HCOOH* decomposition to HCOO* + H* over Ru(0001) in the presence of coadsorbed ethylcyclopentadienyl (EtCp) at 1.9 nm⁻², 1.59 nm² cell
functional: r2SCAN+rVV10//rev-vdW-DF2
remark: the same calculation in rev-vdW-DF2 missed its lab check on clean surfaces' barriers
activation barrier from the adsorbed reactant: 0.15 eV
reverse activation barrier from the separately adsorbed products: 1.66 eV

reaction Al(CH3CH(CH2)CH3)(acac)* → Al(CH3CH(CH2)CH3)* + acac* on Al-terminated RuAl(100), acac: acetylacetonate
functional: RPBE//rev-vdW-DF2
remark: DFT didn't follow the whole path
activation barrier from the adsorbed reactant: 1.75 eV

the reaction CH3F* → CH3* + F* on Ni/Si-terminated NiSi(111)
functional: RPBE//rev-vdW-DF2
remark: a structure isn't fully relaxed
activation barrier from the adsorbed reactant: 0.54 eV
energy of the transition state relative to the gas-phase reactant: 0.62 eV

the reaction Mo(NH2)Cp2* → MoCp2(NH)* + H* on Mo/N-terminated β-Mo2N(001)
functional: r2SCAN+rVV10//rev-vdW-DF2
remark: the same calculation in rev-vdW-DF2 missed its lab check
activation barrier from the adsorbed reactant: 1.23 eV

reaction CNH* → NH* + C* on N-terminated ε-TaN(10-11)
functional: optB88-vdW//rev-vdW-DF2
remark: the same calculation in rev-vdW-DF2 missed its lab check
activation barrier from the adsorbed reactant: 1.38 eV

AlClI(a) → AlI(a) + Cl(a) on IrAl(110)-Al/Ir
functional: optB88-vdW//rev-vdW-DF2
remark: the same calculation in rev-vdW-DF2 missed its lab check
activation barrier from the adsorbed reactant: 0.78 eV

*CHCHCCH → *CHCCHC + *H over Ir(211)
functional: r2SCAN+rVV10//rev-vdW-DF2
remark: the same calculation in rev-vdW-DF2 missed its lab check
activation barrier from the adsorbed reactant: 0.73 eV

the reaction cyclo[C(CH2CH3)(SiH3)CHCHCHCH]* → cyclo[C(CH2CH3)(SiH2)CHCHCHCH]* + H* on Ru/Si-terminated CsCl-type RuSi(110)
functional: rev-vdW-DF2
remark: this method missed its lab check; it probably has a faster way to split
activation barrier from the adsorbed reactant: 0.27 eV
energy of the transition state relative to the gas-phase reactant: -2.23 eV